LAK on r2SCAN geometries run on In-Ga-O in the amorphous phase (In:Ga at. ratio 3:1), In atom (bonded to 6 O; 3.58 Å from the defect) at interstitial H (charge +1; as a hydroxyl; nearest metals Ga at 2.4 Å, In at 2.6 Å, In at 2.7 Å, In at 3.4 Å and In at 3.6 Å) (remark: such values missed their lab check, which had only other elements; a learned potential made the glass) finished: nuclear quadrupole interaction constant C_Q(¹¹⁵In) = 311 MHz